DFT results

Formula & Space group & Case & Method & Density of states within about 0.2 eV of the Fermi level [states/eV per atom] \\
\hline
rhombohedral Ti₂PS₂ & No. 166 & freestanding sheet, 2-layer stack & optB88-vdW & 0.492 \\